Computed values

AuLi2Sb (space group F-43m), compare: mixture by LDA -> calculated Eg (LDA) 0.00 eV